r2SCAN run on hexagonal IrB3(10-10) surface [P63/mmc] finished: specific surface energy = 1.6 J/m^2